Computed values

rVV10 run on VSnPt2Se8 (space group No. 12), free-standing 2D crystal, thickness of 2 layers finished: cleavage energy = 0.50 J/m²
rev-vdW-DF2 run on As5P (space group Aem2), sheet, 1 layer finished: cleavage energy = 0.52 J/m²